HSE06 hybrid DFT predicts that the (0 0 1) surface of scandium manganese germanide ScMnGe (I4/mmm) (20.1 Å film) has a calculated band gap of 0.0 eV.
HSE06 hybrid DFT gives a Zn substitutional on Ga (site 3 of 3) in ordered Ga0.75Al0.25As (P21) (1 in 12) a calculated widest gap near the Fermi level of 0.210 eV and a calculated gap between filled and empty levels of 0.000 eV. In the lab, Ga0.75Al0.25As (alloy, F-43m) shows a band gap of 1.81 eV (film, 300 K, direct, reflectivity).
HSE06 hybrid DFT predicts that a Fe substitutional on In in B1 InP (6.25% Fe) has a density of states within about 0.4 eV of the Fermi level of 0.372 states/eV per atom.
PET-MAD-S 1.6 (machine-learned potential) gives Ca2PdPtAu2Al4 (Amm2) a bulk modulus of 89 GPa.
r2SCAN meta-GGA predicts that the (1 0 0) surface of nickel platinum fluoride Ni2PtF8 (C2/m) (9.2 Å film) (remark: not the ground state) has a largest spin moment on one atom of 1.739 μB.
GGA-PBEsol gives the (0 1 0) surface of gold indium antimonide Au3In5Sb (Imm2) (7.0 Å film) a surface energy of 0.7 J/m2.
GGA-PBEsol gives the (10-10) surface of SrCu2Sn intermetallic (P63/mmc) (7.6 Å film) a mean distance to the nearest neighbour of 2.742 Å, a distance between the film's outermost nuclei of 6.134 Å and a shortest distance between two atoms of 2.557 Å.
v2-sregTM predicts that N substituting for S (4-fold site) in Ag2V3S6Te (P-62m) (5.56% N) has a density of states within about 0.4 eV of the Fermi level of 0.419 states/eV per atom.
r2SCAN meta-GGA predicts that a neutral Al vacancy (next to 8 Al, 2 Cu and 2 Ti) in TiAgCuAl9 intermetallic (P4mm) (24-atom cell) has a density of states within about 0.4 eV of the Fermi level of 0.445 states/eV per atom.
HSE06 hybrid DFT gives the (0 0 1) surface of Ir5Rh4 intermetallic (Immm) (5.7 Å film) a work function of 5.3 eV.
GGA-PBEsol gives the (110) surface of MnFeAs (F-43m) (9.6 Å film) (remark: doubtful) a work function of 4.6 eV.
r2SCAN meta-GGA predicts that a neutral Si vacancy (site 5 of 6) in ordered Sn0.1Ge0.3Si0.6 (Cm) (30-atom cell) has a calculated gap between filled and empty levels of 0.000 eV.